{"compound": "amorphous In-Ga-Zn-O (In:Ga:Zn = 1:4:1)", "system": "Ga atom (with a share of the trapped electrons; neighbours O at 1.86, 1.92 and 1.99 Å; nearest metal Ga at 2.47 Å; 1.73 Å from the defect) at an O vacancy (charge 0; the missing O was bonded to 3 Ga; nearest metals Ga at 1.5 Å, Ga at 1.7 Å, Ga at 2.5 Å, Ga at 3.3 Å and Ga at 3.5 Å)", "method": "r²SCAN", "remark": "such values missed their lab check; a learned potential made the glass; the sign means little, as η is near 1", "⁷¹Ga quadrupole coupling C_Q (eQV_zz/h) [MHz]": -26.4, "EFG asymmetry parameter η": 0.91}
{"compound": "MoSi2 (C11b), (114)[1-10] symmetric tilt GB, Cu on Si site", "system": "0.81 nm² per solute atom", "method": "RPBE", "remark": "not checked against measurements; the fracture surfaces are metastable", "change in Griffith work of interfacial separation per solute atom (Rice-Wang, negative if embrittling), solute at the energetically preferred site on either fracture surface [eV]": 0.45}
{"compound": "product complex of the gas-phase ligand exchange Ti(N(CH3)2)4 + Al(CH3)2Cl → Ti(N(CH3)2)3Cl + Al(N(CH3)2)(CH3)2", "system": "multiplicity: singlet", "method": "ωB97X-D3(BJ)", "entropy minus the summed entropies of the isolated reactants, all at 1 bar and 298 K [J/(mol K)]": -243.5, "length of the additional N-Al bond between the two reactants [Å]": 1.94, "N–Al Mayer BO (additional inter-reactant bond)": 0.58, "net Hirshfeld charge on the first reactant moiety [e]": 0.30}
{"compound": "a single Ti adatom on Cu(110) under 3% of biaxial tension", "method": "RPBE", "remark": "not checked against measurements; the adatom is metastable, as it's lower once it enters or rearranges the surface", "E_d (hopping, easiest direction) [eV]": 0.149, "surface migration energy by the hopping mechanism, second easiest direction [eV]": 1.325, "E_a (exchange mechanism, adatom with surface atom) [eV]": 0.169}
{"compound": "(110)-oriented silicon with hydrogen surface termination outside the reaction site", "system": "gain peak (mostly the scissor of BH2 bonded to Si) in the infrared difference spectrum (after less before, reacting groups only, field normal to the surface, 20 cm-1 line width) of the step BH3(g) → BH2* + H* (at two bonded surface atoms (bare Si and bare Si)), 1.3 nm² per periodic cell", "method": "r2SCAN+rVV10", "remark": "not checked against measurements; the product may have lower forms", "IR intensity gain per cell, expressed as a single line of equal peak height [km/mol]": 10}
{"compound": "reaction H2* + F* → HF* + H* on Si-terminated HfSi(210) (axes b < c < a)", "method": "r2SCAN+rVV10//rev-vdW-DF2", "remark": "not checked against measurements", "ΔE of reaction with adsorbates at infinite separation [eV]": 1.27}
{"compound": "rutile SnO2", "system": "rhenium dopant on a tin site, most stable geometry for each charge state", "method": "HSE", "remark": "the supercell may bias an open shell's anisotropy; not checked against measurements", "rate of change of formation energy with (001) in-plane biaxial tensile strain at charge 0 [meV/%]": 41, "slope of defect formation energy vs. axial tensile strain, uniaxial stress in the [100] direction, q = 0 [meV/%]": 9}
{"compound": "4H-SiC", "system": "oxygen dopant on a carbon site neighboring a germanium dopant on a silicon site, most stable geometry for each charge state", "method": "HSE", "remark": "not checked against measurements", "hydrostatic strain-induced shift in formation energy for charge state q = +1 at ΔV/V = -1.5%, with E_F at the valence band maximum [meV]": 79, "hydrostatic strain-induced shift in formation energy for charge state q = +1 at ΔV/V = +1.5%, with E_F at the valence band maximum [meV]": -78, "ΔE_form (-2% biaxial strain, (001) plane, q = +1, E_F at VBM) [meV]": 309, "ΔE_form (+2% biaxial strain, (001) plane, q = +1, E_F at VBM) [meV]": -192, "ΔE_form (-1% strain, uniaxial stress ∥ [100], q = +1, E_F at VBM, most stable orientation) [meV]": 56, "ΔE_form (+1% strain, uniaxial stress ∥ [100], q = +1, E_F at VBM, most stable orientation) [meV]": -53}
{"compound": "(101) surface of α-cristobalite SiO2 with 4.9 Q³ silanols/nm²", "system": "band of the N-H stretch of hydrogen-bonded NH2 bonded to Mo (one mode per cell) at the reacting site after the step O-MoOCl3* + NH3 → O-MoOCl2(NH2)* + HCl (earlier: MoOCl4 binds at O-H and loses Cl as HCl), 1.6 nm² per periodic cell", "method": "r2SCAN+rVV10", "remark": "the product may have lower forms", "average length of the bonds undergoing the stretching vibration [Å]": 1.026, "longitudinal interatomic force constant (Cartesian IFC) of the bond [eV/Å²]": 36.3, "d(H···O) [Å]": 1.86}
{"compound": "amorphous oxide of Ga and Zn in the atomic ratio 2:1", "system": "O atom (bonded to 2 Ga and 1 Zn at 1.82 to 1.95 Å), quenched structure 5, no defects", "method": "LAK on r2SCAN geometries", "remark": "such values missed their lab check; a learned potential made the glass", "NQCC C_Q for ¹⁷O [MHz]": 5.00}
{"compound": "fluorinated (111)-oriented slab of bixbyite Y2O3 with 3.1 × 10¹⁴ fluorine atoms per cm²", "system": "reaction Y* + 3 F* + CO(g) → Y vacancy + YF3(CO)(g) at a top Y atom (originally bonded to 3 O and 3 F), 1.94 nm² slab cell", "method": "RPBE//r2SCAN+rVV10", "remark": "not checked against measurements", "net reaction energy per atom removed [eV]": 5.70}
{"compound": "an antiparallel bilayer of Bi2Te3 in AbCaB CbAcB stacking", "system": "sites lettered from the bottom, anions in capitals", "method": "optB86b-vdW", "remark": "not checked against measurements", "potential step (top vacuum minus bottom vacuum) [mV]": 59.3, "interlayer shear mode frequency in the rigid-layer approximation [cm-1]": 11.7, "layer-breathing phonon frequency with the layers treated as rigid [cm-1]": 18.7, "site-averaged interlayer electrostatic potential difference φ_upper − φ_lower [mV]": 56.1}
{"compound": "initially bare Mo(100), then modified (added N: 7.6 per nm²)", "system": "recoil ejection of N from the surface, kick along the outward normal to the N atom, which has 4 N-Mo bonds to the surface and lies 0.03 Å below the highest atom, 0.79 nm² cell at 0 K", "method": "PBEsol on r2SCAN geometries", "remark": "the same calculation in r2SCAN missed its lab check on differences between elements' cohesive energies", "rigid dissociation energy for loss of neutral N (no atoms relaxed) [eV]": 7.91}
{"compound": "reaction H2O2* → 2 OH* on Rh(111) precovered with 2.5 Me-amd per nm²", "system": "1.57 nm² cell, Me-amd: N,N'-dimethylacetamidinate", "method": "harmonic transition-state theory on r2SCAN+rVV10//rev-vdW-DF2", "remark": "the same calculation in rev-vdW-DF2 missed its lab check on clean surfaces' barriers; the slab's lower magnetic state isn't used", "log10 k_fwd (s⁻¹) at 200 °C": 11.8, "log10 k_fwd (s⁻¹) at 300 °C": 11.9, "log10 k_fwd (s⁻¹) at 400 °C": 11.9, "log10 of the reverse rate constant in s⁻¹ at 300 °C, per site at unit coverages": -13.5}
{"compound": "oxygen vacancy (V_O) in the vicinity of the Al2O3/In0.5Ga0.5As(110) interface", "system": "0.3 Å into the amorphous Al2O3 from interface 1, the upper (110) face of In0.5Ga0.5As against Al2O3, at a site bonded to 2 Al + 1 Ga", "method": "HSE", "remark": "one site in one model", "total spin magnetic moment (q = 0) [μ_B]": 0.00, "minimum cross-vacancy Al-Ga distance, q = 0 [Å]": 2.58}
{"compound": "GaP", "system": "gold at an interstitial site", "method": "r²SCAN", "remark": "the spin is unsure; a lower state may be missing", "unpaired electron count at charge +1": 0.0, "unpaired electron count at charge 0": 1, "unpaired electron count at charge -1": 0.0, "local magnetic moment on the Au atom in charge state 0, within its PAW sphere [μ_B]": 0.01}